DFT results

N12 predicts that the (10-10) surface of YAu4Zn3 (R-3m) (6.4 Å film) (remark: doubtful: it includes the strain energy of another functional's geometry) has a γ_surf of 1.05 J/m^2.

r2SCAN meta-GGA gives Au5Zn2Al2(010) surface (C2/m, no. 12) (8.7 Å slab) a γ_surf of 0.85 J/m^2.

HSE06 hybrid DFT predicts that BaPdS2(110) surface (Cmcm, no. 63) (11.3 Å slab) has a γ_surf of 0.34 J/m^2.

HSE06 hybrid DFT gives Mg2Pd3Sn2(11-20) surface (R3m, no. 160) (6.7 Å slab) (remark: doubtful: it includes the strain energy of another functional's geometry) a γ_surf of 1.01 J/m^2.